With r2SCAN+rVV10, we obtain for tricarbonyl(cycloheptatriene)molybdenum adsorbed on bare TiN(100) (1.16 nm² cell) (remark: the adsorbed molecule has a nearly broken bond) a shortest distance from the molecule's Mo to the surface's N of 2.10 Å, a shortest distance from the molecule's C to the surface's Ti of 2.57 Å, an elongation of the molecule's most stretched Mo-C bond on adsorption of 92 % and a net Bader charge of the adsorbed molecule of -1.02 e.
Calculations on the gas-phase reaction e + NbH2 → NbH + H⁺ + 2e with B2GP-PLYP-D3(BJ)//ωB97X-D3(BJ) (remark: not checked against measurements) yield a thermochemical threshold energy at 0 K of 16.23 eV.
Calculations on a single Mg adatom on Cu(100) with r2SCAN+rVV10 (remark: this method missed its lab check on barriers) yield a hopping diffusion barrier in the easiest direction of 0.281 eV.
With HSE06 (relaxed in HSE06), we obtain for interstitial O2 in low-density a-InGaZnO4 (5.53 g/cm³) (at a site beside a void where it rests at charge 0 as a triplet O2 molecule, with O bonded to no metal, and O bonded to no metal) (remark: a learned potential made the glass; not checked against measurements, and a related check on crystals missed; one site in one model; includes a lasting rearrangement of the glass) a transition level below conduction band (0/-2) of 0.76 eV, a transition level below conduction band (0/-1) of 1.12 eV and a transition level below conduction band (-1/-2) of 0.39 eV.
With PBEsol + Boltzmann transport with a constant mean free path, we obtain for BaPdSb2 (Cmcm, orthorhombic) (r2SCAN structure, axes a < c < b) (remark: the same calculation in r2SCAN missed its lab check; without dispersion, so weakly bound layers or chains may lie too far apart; so anisotropic that a polycrystal's value can lie far from the mean) an apparent carrier density from the size of the mean Hall coefficient at 295 K of 1.05 ×10²² cm⁻³ and a Hall mobility at 295 K per nm of mean free path of 2.06 cm²/(V s).
Calculations on bond cleavage in CHNH* yielding HCN* + H* on ε-TaN(10-11) terminated by N atoms with harmonic transition-state theory on optB88-vdW//rev-vdW-DF2 (remark: the same calculation in rev-vdW-DF2 missed its lab check on barriers) yield a log10 of the forward rate constant in s⁻¹ (200 °C) of 1.6, a log10 of the forward rate constant in s⁻¹ (300 °C) of 3.6, a log10 of the forward rate constant in s⁻¹ (400 °C) of 5.0 and a log10 of the backward rate constant in s⁻¹ (300 °C, per site at unit coverages) of -1.4.
With r2SCAN+rVV10, we obtain for a TiO2/SnO2 superlattice (rutile phase, (100) stacking) (2 and 2 cation planes in turn, stress-free, space group Pc, the ideal rutile cell's axes) (remark: not checked against measurements; undoped rutile TiO2 comes out much too soft) a mean polar displacement of Ti along a of 0.000 Å, a mean polar displacement of Ti along b of 0.009 Å and a mean polar displacement of Ti along c of 0.142 Å.
With rev-vdW-DF2//r2SCAN+rVV10, we obtain for the reaction [C6H6N]* + HfCl4 → Cl* + [C6H6N]HfCl3 at a full inhibitor layer of aniline (bound by aniline → C6H6N* + H*; 4.5 per nm²) on bare C54-TiSi2(001) (1.57 nm² cell) (remark: not checked against measurements; the slab has a lower form) a reaction energy (from the separated reactants to the separated products) of 0.77 eV.
With r2SCAN+rVV10, we obtain for HF adsorbed on OH-terminated amorphous SiO2 (4.1 OH nm⁻²) (coverage 0.69 per nm², intact) (remark: one small patch, and a learned potential made the glass; the surface is metastable, as it has a lower form) a shortest hydrogen bond (F-H···O, from the adsorbate's H to the acceptor) of 1.59 Å and a largest change in F-H bond length on adsorption of 0.037 Å.
Calculations on interstitial oxygen in amorphous indium zinc oxide (In:Zn = 5:1) (at a site where it rests at charge 0 as a peroxide ion, with O bonded to In at 2.11 Å, In at 2.17 Å, and O bonded to In at 2.12 Å, In at 2.16 Å) with HSE06 (relaxed in HSE06) (remark: a learned potential made the glass; not checked against measurements, and a related check on crystals missed; one site in one model; includes a lasting rearrangement of the glass; a lower form of another sort isn't counted) yield a transition level below conduction band (0/-1) of -0.39 eV, a transition level below conduction band (-1/-2) of 1.29 eV, a transition level above valence band (0/-1) of 2.51 eV and a transition level above valence band (-1/-2) of 0.83 eV.
Calculations on interstitial Ru in diamond cubic Si (Fd-3m) (charge +1, spin 1/2, about D2d symmetry, nucleus: Si with 4 Si at 2.35 to 2.37 Å, 4.51 Å from the atom with the most spin, mean of 8 alike) with HSE06 (remark: the isotropic part lacks core polarization) yield an isotropic ²⁹Si hyperfine coupling a of -4.66 MHz and an axial ²⁹Si hyperfine coupling b (A∥ = a + 2b) of -0.31 MHz.
Calculations on the O-H pair (O_i–H_i) in 4H-SiC (P6_3mc, hexagonal) (4H polytype, charge +1, Cs symmetry, local vibrational mode: the 2nd highest of 7, a bend or wag of H across its bond to C) with r2SCAN yield a share of the mode's kinetic energy (on the defect's H) of 0.92, a share of the mode's kinetic energy (on the defect's O) of 0.05, a share of the mode's kinetic energy (on a C 1.09 Å from the defect's H) of 0.03 and an angle of the motion from the c axis (for the defect's H) of 53 degrees.